Crystal, Case, Method, Remark, "d(Cl_ads–W_surf), shortest [angstrom]", "d(Mo_ads–W_surf), shortest [angstrom]", "Δz of the precursor's Mo from the undisturbed layer's top heavy atom, positive above it [angstrom]", net molecular charge in the adsorbed state (Bader partitioning) [e]
bare tungsten(110), "MoCl5 adsorbed on a full inhibitor layer of (dimethylamino)dimethyl(octyl)silane (bound by SiMe2(nOct)(NMe2) → SiC11H26N* + CH3*; 1.3 per nm²), less one molecule per cell,, in-plane cell area 1.48 nm²", r²SCAN+rVV10, "the inhibitors move aside, over an unknown barrier", 2.41, 2.65, -1.6, -1.82